{"formula": "adsorbate-free (111) surface of CoSi₂ with Si/Co/Si as its top three atomic layers", "case": "surface Co atom (bonded to 7 Si, and to Br of the adsorbate; 0.5 Å below the adsorbate-free surface's top heavy atom) beside reacted HBr (split into Br (on Co and Si) and H (on Co)), coverage = 0.91/nm2", "xc": "r2SCAN+rVV10", "remark": "other products may be lower", "length of the shortest cobalt–silicon bond [Å]": 2.30, "longest Co–Si bond length [Å]": 2.37, "r(Co_surf–Br_ads) [Å]": 2.52}